{"compound": "amorphous SiO2 with 1.4 free OH per nm²", "system": "etch step (*O)SiF3 + HF(g) → *OH + SiF4(g) (HF breaking the last Si-O back bond, with a neighbouring group of the surface as the proton's relay; once the site has reacted with 2 HF), at the Si that starts bonded to F at 1.56, F at 1.57, F at 1.58 and O at 1.59 Å, whose 1.59 Å bond breaks, 1.45 nm² cell", "method": "r2SCAN+rVV10", "remark": "one patch of a glass that a learned potential made; one site of one small amorphous model; the surface is metastable, as it has a lower form", "length of the new O-H bond in the product (shorter of two) [Å]": 0.96, "length of the new O-H bond in the product (longer of two) [Å]": 0.96}
{"compound": "polar orthorhombic (Pca21) HfO2", "system": "(111) film at -2% biaxial strain, uniform polarization reversal with the polar and spacer layers swapping roles", "method": "DFT-r2SCAN", "remark": "the same calculation in r2SCAN+rVV10 missed its lab check; real films switch at far lower fields", "Ec,int from the path's maximum slope, forward direction [MV/cm]": 12.9, "backward-switching intrinsic Ec, from the steepest gradient of the energy–polarization path [MV/cm]": 13.4}
{"compound": "amorphous InGaZnO4 (a-InGaZnO4)", "system": "O atom (bonded to 2 In and 1 Ga; 3.82 Å from the defect) at interstitial H (charge -1; as H on metal; nearest metals Zn at 1.6 Å, Zn at 1.7 Å, Ga at 2.5 Å, Ga at 2.8 Å and In at 3.5 Å)", "method": "DFT-r2SCAN", "remark": "not checked against measurements; a learned potential made the glass; usually not the lowest form at this charge; includes a lasting rearrangement of the glass; without the cell's charged background, about 0.2 eV higher per unit of positive charge; with the core hole its sign may differ", "ΔEB(O 1s, initial state) with respect to the pristine-film O average [eV]": -0.56, "initial-state O 1s core-level shift (CLS) from the same atom's binding energy in the pristine structure [eV]": -0.17}